First-principles data

formula; space group; theory; remark; energy of mixing from SrAl2Te4 and SrAl2Se4 in the P4/nbm structure [meV/atom]
SrAl2TeSe3; Aem2; HSE; doubtful: it includes the strain energy of another functional's geometry; 15.60